Calculated properties

Gd3Ni2Pb in I4cm by DFT (r2SCAN) → theoretical density 9.57 g/cm3, energy relative to competing phases 82 meV/atom, atomisation energy per atom 4.44 eV atom⁻¹, DOS at the Fermi level 0.67 per eV per atom
Ti5Mn3C in P4/mmm by DFT (r2SCAN) → theoretical density 5.69 g/cm3, energy relative to competing phases 24 meV/atom, atomisation energy per atom 4.83 eV atom⁻¹, DOS at the Fermi level 0.69 per eV per atom